Simulation summary

Al6P5N (P31m) by PET-MAD-S 1.6 (machine-learned potential) -> volume 18.5 Å³ per atom
Cd<sub>2</sub>SeTe (11-20) (P3m1), slab thickness = 6.8 Å by DFT (PBE) -> surface energy 0.20 J/m²
O<sub>4</sub>SiSn (010) (P2<sub>1</sub>2<sub>1</sub>2), slab thickness = 4.9 Å by r2SCAN meta-GGA -> surface energy 0.89 J/m²
CuO (P4<sub>2</sub>/mmc) by revPBE+D3(BJ) -> density of states within about 0.2 eV of the Fermi level 0.566 states/eV per atom, mean Fermi velocity 2.904 10⁵ m/s